Formula  Space group  System  Functional  Remark  Result
the first transition state in the aqueous cleavage of the Si-N bond of Si(NH2)3-NH2 (a cluster model of silicon nitride) by water  -  3 further explicit waters, in pure water, associative path; at this point: Si-O forms  ωB97M-V/SMD//B3LYP-D4  -  Wiberg bond index of the Si–N bond to the leaving group 0.80; q_IAO(central Si) 1.74 e; IAO-derived partial atomic charge on the N being displaced -1.06 e; Wiberg bond index of the forming Si–O bond 0.15
gaseous SeCl2  -  name: selenium dichloride  r2SCAN-D4//ωB97X-D3(BJ)  not checked against measurements  vertical ionization energy 9.11 eV; adiabatic ionization energy 9.05 eV; electron affinity (vertical) 0.85 eV; vertical electron detachment energy of the anion 3.48 eV
a free-standing (001) film of 6 cation layers cut from polar orthorhombic (Pca21) ZrO2  -  polar axis c, with 1 × (F⁻ added on the positive face and H⁺ added on the negative face) per 27 Å² cell  PBEsol on r2SCAN+rVV10 geometries  not checked against measurements; rough, as the bare film leaves this phase  HF adsorption energy per pair of charges placed on the faces, relative to the clean slab (negative if exothermic) -1.621 eV
rs-GaN with 18.8% Si and 6.25% charge-compensating vacancies on the cation sites  -  stress-free, one quasi-random Ga36Si9N48 cell  HSE06 on r2SCAN+rVV10 geometries  the same calculation in r2SCAN+rVV10 missed its lab check  E − Ewz 780.7 meV per formula unit
free-standing HfO2 slab (parent phase: tetragonal P42/nmc, orientation: (001), cation layers: 2)  -  indexed on a 3.6 × 3.6 × 5.2 Å cell, in-plane lattice relaxed, with areas as cut, bare, held to its symmetry  LDA on r2SCAN+rVV10 geometries  not checked against measurements  parent-crystal ΔE vs. bulk monoclinic (P21/c) 114.6 meV per cation
OH-terminated amorphous Ta2O5 (4.7 OH nm⁻²)  -  ethanol adsorbed, 1.27 nm² cell  r2SCAN+rVV10  one patch of a glass that a learned potential made; the slab has a lower form  shortest O–Ta distance between the molecule and the surface (O in the molecule, Ta in the surface) 2.30 Å; shortest H–O distance between the molecule and the surface (H in the molecule, O in the surface) 2.20 Å; net charge of the adsorbed molecule by Bader charge analysis 0.06 e
slab of Si(110) whose top-layer atoms are each capped with one H  -  etch step (*Si)(*SiH)2SiF + HF(g) + NH3(g) → (*Si)(*SiH)SiF2 + *SiH2 + NH3(g) (HF breaking the Si-Si chain bond, with NH3 as the proton's relay), 1.25 nm² cell  HSE06-D3(BJ)//r2SCAN+rVV10 with a ωB97M-V cluster correction  r2SCAN+rVV10 missed its lab check on barriers  forward barrier from the adsorbed state 1.49 eV; ΔETS vs. isolated reactants 0.60 eV; reverse activation barrier with respect to the adsorbed final state 1.28 eV
gaseous Te(OMe)2⁺  -  doublet, cation of: dimethoxotellurium  ωB97X-D3(BJ)  -  Hirshfeld charge q(Te) 0.88 e; net charge of each methoxo ligand from Hirshfeld analysis 0.06 e; Hirshfeld ρs(Te) 0.70; min Hirshfeld ρ_spin(OMe) over individual ligands 0.14; highest Hirshfeld spin density on a single methoxy group 0.16
the second transition state in the aqueous cleavage of the B-O bond of [B(OH)2F-OSiH3]⁻ (a cluster model of borosilicate glass) by H3PO4  -  3 further explicit waters, etchant at 1 mol/L, dissociative path; at this point: B-O forms  B3LYP-D4/C-PCM  -  r(B–O_leaving) 3.830 Å; magnitude of the imaginary wavenumber 143 cm^-1; internuclear distance of the nascent B–O bond 2.090 Å; angle of the bond being formed to the leaving-group bond 40 °
pseudomorphic W on bare cubic TaN(100)  -  3 monolayers  r2SCAN+rVV10  includes a change of the substrate itself; a soft, vacancy-free slab, unlike the real crystal; the slab's layers can slide, which moves energies by 0.2 eV  work function Φ 4.31 eV; shortest interfacial bond length to substrate N 2.15 Å; atoms-in-molecules (AIM) charge per atom of the first layer 0.07 e; surface-layer spin moment per atom, magnitude, from Hirshfeld analysis 0.80 μ_B; top-layer εd relative to EF 0.06 eV
gas-phase reaction [SrEt2]2 → 2 SrEt2  -  -  a collision-limit estimate on CCSD(T)//PBE0-D3(BJ)  not checked against measurements  maximum possible log10 k∞ at 200 °C, k∞ in s⁻¹ -9.4; maximum possible log10 k∞ at 300 °C, k∞ in s⁻¹ -4.5; maximum possible log10 k∞ at 400 °C, k∞ in s⁻¹ -1.1
amorphous InGaZnO4 (cooled at 270 K/ps)  -  O atom (bonded to 2 Ga and 1 Zn; 3.28 Å from the defect) at interstitial H (charge +1; as a hydroxyl; nearest metals Ga at 2.3 Å, Zn at 2.5 Å, Zn at 2.7 Å, In at 2.8 Å and In at 3.5 Å)  HSE06 on r2SCAN geometries  such values missed their lab check; a learned potential made the glass; includes a lasting rearrangement of the glass  electric quadrupole coupling constant C_Q of the O-17 nucleus 6.13 MHz
zinc blende Al0.67Sc0.33N with Be on 8.33% of the cation sites and O on 8.33% of the anion sites  -  stress-free, one quasi-random Al28Sc16Be4N44O4 cell  PBEsol  not checked against measurements  E − Ewz 103.3 meV per formula unit
adsorbate-free CoSi2(111) cut to expose an intact Si-Co-Si sandwich layer  -  surface Si atom (bonded to 3 Co and 3 Si, and to N of the adsorbate; 0.1 Å below the adsorbate-free surface's top heavy atom) beside intact adsorbed pyridine, coverage 0.91 per nm²  r2SCAN on r2SCAN+rVV10 geometries  -  ground-state QTAIM charge of Si 0.89 e; Bader atomic charge q(Si) in the core-hole final state, hole charge counted 0.07 e
tetragonal YRu2P2  No. 139  r2SCAN structure  HSE06  -  vF (Fermi-surface average) 7.31 ×10⁵ m/s
process WH2Cl4(g) + e⁻ → WHCl4(g) + H⁺(g) + 2e⁻  -  -  r2SCAN-D4//ωB97X-D3(BJ)  not checked against measurements  thermochemical onset at 0 K 15.65 eV
AlCl3 on dimer-reconstructed diamond(100) (2×1) with a single H on each dimer atom  -  coverage 0.99 per nm², intact  rev-vdW-DF2//r2SCAN+rVV10  not checked against measurements  adsorption energy E_ads, with ½ E(Al2Cl6) as the adsorbate reference 0.24 eV
HBr on an isolated monolayer of WS2  -  coverage 0.72 per nm², intact  RPBE-D3//r2SCAN+rVV10  not checked against measurements  adsorption energy, defined as E(adsorbate/surface) − E(surface) − E(free adsorbate) -0.22 eV
α-cristobalite SiO2(101) with 4.9 single silanols per nm²  -  etch step (*O)3SiCl + H2O(g) → (*O)3Si(OH) + HCl(g) (H2O replacing Cl), 1.63 nm² cell  r2SCAN+rVV10  -  ZPE(TS) − ZPE(adsorbed reactant) -0.03 eV; transition-state ZPVE relative to that of the separated reactants 0.08 eV; ZPE correction to E_ads (before reaction) 0.11 eV; zero-point energy correction to the reaction energy from separated reactants to separated products -0.04 eV
amorphous In-Ga-Zn-O (In:Ga:Zn = 1:3:2)  -  Ga atom (neighbours O at 1.82, 1.82 and 1.86 Å; nearest metal Zn at 2.93 Å; 1.79 Å from the defect) at an O vacancy (charge +1; the missing O was bonded to 1 In and 2 Ga; nearest metals Ga at 1.8 Å, Ga at 1.9 Å, In at 2.7 Å, Zn at 3.4 Å and In at 3.5 Å)  HSE06 on r2SCAN geometries  not checked against measurements; a learned potential made the glass; this method's Ga and In couplings were 30 to 70% too small in two measured radicals; the isotropic part lacks core polarization; this form is never the stable one in HSE06  A_iso(⁶⁹Ga) 803 MHz; smallest-magnitude ⁶⁹Ga A-tensor principal value 753 MHz; ⁶⁹Ga hyperfine principal value (intermediate in magnitude) 755 MHz; ⁶⁹Ga HFC tensor principal value of greatest magnitude 900 MHz
N on O's site in amorphous Ga-Zn oxide (Ga:Zn = 2:1)  -  at an O site originally bonded to Ga at 1.85 Å, Ga at 1.92 Å, Zn at 2.20 Å, Zn at 2.24 Å, Fermi level at the conduction band minimum, against ½N2 and ½O2  HISS  a learned potential made the glass; not checked against measurements, and a related check on crystals missed; one site in one model; may include the glass's own relaxation  defect formation energy, q = +1 7.04 eV; defect formation energy, q = -1 3.27 eV
gas-phase reaction HfI2 → HfI + I  -  -  r2SCAN-D4//PBE0-D3(BJ)  not checked against measurements; spin-orbit coupling is treated only roughly; the program warned about an electronic state  bond dissociation energy at 298 K (as an enthalpy) 383.2 kJ/mol
amorphous In-Ga-Zn-O (In:Ga:Zn = 2:3:1)  -  Ga atom (with a share of the trapped electrons; neighbours O at 1.93, 1.95 and 1.99 Å; nearest metal Zn at 2.51 Å; 1.77 Å from the defect) at an O vacancy holding one H (charge -1; as H on metal; the missing O was bonded to 1 In, 2 Ga and 1 Zn; nearest metals Zn at 1.5 Å, Ga at 1.8 Å, Ga at 2.1 Å, Zn at 2.6 Å and In at 3.6 Å)  r²SCAN  not checked against measurements; a learned potential made the glass; metals trap two of the electrons, and in HSE06 such forms are almost never as stable as charge +1; without the cell's charged background, about 0.2 eV higher per unit of positive charge; with the core hole its sign may differ  initial-state chemical shift of the Ga 1s binding energy from its mean in the defect-free film -0.44 eV; initial-state ΔBE(Ga 1s) vs. the same atom without the defect -0.55 eV
orthorhombic ScAlGe  No. 63  r2SCAN structure, axes a < c < b  LAK  -  Sharvin conductance per unit area through the (001) plane 0.337 ×10¹⁵ S/m²; Sharvin conductance per unit area through the (100) plane 0.474 ×10¹⁵ S/m²; Sharvin conductance per unit area through the (010) plane 0.321 ×10¹⁵ S/m²; Sharvin conductance per unit area through the (110) plane 0.458 ×10¹⁵ S/m²; Sharvin conductance per unit area through the (101) plane 0.430 ×10¹⁵ S/m²; Sharvin conductance per unit area through the (011) plane 0.341 ×10¹⁵ S/m²